PBE predicts that ordered Ge0.5Si0.5O2 [P-421m] (on the lattice of SnSiO4) has a lowest zone-center optical phonon frequency (negative if imaginary) of 83.20 1/cm.

PBEsol gives RuCu3 [P4/mmm] a lowest zone-center optical phonon frequency (negative if imaginary) of 117.0 1/cm.

GFN1-xTB (tight binding) predicts that ordered Sn0.8125Si0.1875 [P3m1] has a lowest zone-center optical phonon frequency (negative if imaginary) of 15.88 1/cm.

PBE predicts that ordered K2Se0.25S0.75 [Pm-3m] has a lowest zone-center optical phonon frequency (negative if imaginary) of 64.65 1/cm.

r2SCAN gives Cd2HfO4 [Pbam] a lowest zone-center optical phonon frequency (negative if imaginary) of 63.06 1/cm.

GFN1-xTB (tight binding) predicts that In3Ga2P5 [R3m] has a lowest zone-center optical phonon frequency (negative if imaginary) of 36.87 1/cm.

SevenNet-0 (machine-learned potential) predicts that CoNiF4 [Cmmm] has a lowest zone-center optical phonon frequency (negative if imaginary) of 60.89 1/cm.

LDA gives Mg2Br3I [P-6m2] a lowest zone-center optical phonon frequency (negative if imaginary) of 25.33 1/cm.

MACE-MPA-0+D3(BJ) (machine-learned potential) predicts that Zn5C2Te [P-62m] (-2% biaxial strain in the (0001) plane) has a lowest zone-center optical phonon frequency (negative if imaginary) of 30.73 1/cm.

r2SCAN predicts that Ir3Al [Pm-3m] (on the lattice of Ir3In) has a lowest zone-center optical phonon frequency (negative if imaginary) of 63.35 1/cm.

LDA gives ordered Mg0.5Zn0.5O [P3m1] (+3% biaxial strain in the (0001) plane, other dimensions held) a lowest zone-center optical phonon frequency (negative if imaginary) of 140.6 1/cm, an average ε_∞ of 3.871 and a static refractive index n(0) averaged over directions of 1.968.

Stillinger-Weber (force field) predicts that ordered Cd0.5Hg0.5S [P3m1] (-3.6% biaxial strain in the (10-10) plane, other dimensions held) has a lowest zone-center optical phonon frequency (negative if imaginary) of 75.30 1/cm.

MACE-MPA-0 (machine-learned potential) gives WRuIrCo [Pmmm] a lowest zone-center optical phonon frequency (negative if imaginary) of 113.5 1/cm.

PBE gives CsBaI3 [Pm-3m] a lowest zone-center optical phonon frequency (negative if imaginary) of -26.03 1/cm, an average ε_∞ of 2.926, a static refractive index n(0) averaged over directions of 1.710 and a refractive index difference n_e − n_o of 0.000.

PET-OMAD-S (machine-learned potential) gives MgSnC2N4 [C2/m] a lowest zone-center optical phonon frequency (negative if imaginary) of 74.76 1/cm.

PBEsol gives GaAl2B2As5 [Imm2] (-3% uniaxial strain along [100], other dimensions held) a lowest zone-center optical phonon frequency (negative if imaginary) of 57.40 1/cm.

PBEsol predicts that Ga5P2As2Sb [Imm2] has a lowest zone-center optical phonon frequency (negative if imaginary) of 48.24 1/cm.

MACE-MPA-0 (machine-learned potential) gives Ge2HfNbO6 [P4/mmm] a lowest zone-center optical phonon frequency (negative if imaginary) of -295.3 1/cm.

SevenNet-0 (machine-learned potential) gives AuMgPt4 [P-6] a lowest zone-center optical phonon frequency (negative if imaginary) of 55.74 1/cm.

PBEsol gives Li8PbO6 [R-3] (+4.5% shear strain between [1-100] and [0001]) a lowest zone-center optical phonon frequency (negative if imaginary) of 167.7 1/cm, an average ε_∞ of 3.699 and a static refractive index n(0) averaged over directions of 1.923.

PET-OMat-S (machine-learned potential) predicts that tantalum pentoxide [Pmmn] (+1.5% biaxial strain in the (001) plane) (remark: doubtful: the result may have an error that comes from the set-up or the analysis) has a lowest zone-center optical phonon frequency (negative if imaginary) of 11.49 1/cm.

GFN1-xTB (tight binding) predicts that CuPt-ordered InGaP2 [R3m] (+0.75% biaxial strain in the (0001) plane) has a lowest zone-center optical phonon frequency (negative if imaginary) of 54.53 1/cm.

PET-OMAD-S+D3(BJ) (machine-learned potential) predicts that ordered In0.5Ga0.5Te [P-3m1] has a lowest zone-center optical phonon frequency (negative if imaginary) of 22.19 1/cm.

LDA gives a sheet of HfSe2 (+1.6% uniaxial strain in its plane, at right angles to a shortest lattice vector) a lowest zone-center optical phonon frequency (negative if imaginary) of 95.13 1/cm.